DFT results

With r2SCAN on r2SCAN+rVV10 geometries, we obtain for a surface Hf atom (bonded to 5 O, and to S of the adsorbate; 0.8 Å below the adsorbate-free surface's top heavy atom) beside reacted EtSH (split into C2H5S (on Hf) and H (on O)) on bare monoclinic HfO2(001) (coverage 0.95 per nm²) (remark: the surface is metastable, as it has a lower form; other products may be lower) a Bader charge of Hf (ground state) of 2.57 e and a Bader charge of Hf (with the core hole, counting its charge) of 2.65 e.